Calculated properties

At the transition-state theory on rev-vdW-DF2//r2SCAN+rVV10 (no better than guessing on published processes) level, the initial uptake of HfI4 with no inhibitor on clean (111) surface of platinum in comparison with amorphous SiO₂ bearing 4.1 OH per square nanometer (precursor at 10 Pa) (remark: this method missed its lab check on sticking probabilities; first steps on ideal surfaces, not a film's selectivity; one patch of a glass that a learned potential made; the reference surface relaxed to a lower form; the slab has a lower form; this approach missed its lab check on selectivity; uptake on Pt(111) may be too high) shows a log10 of the uptake rate on Pt(111) over that on SiO2 (150 °C) of 0.0, a log10 of the uptake rate on Pt(111) over that on SiO2 (250 °C) of 0.0 and a log10 of the uptake rate on Pt(111) over that on SiO2 (350 °C) of 0.2.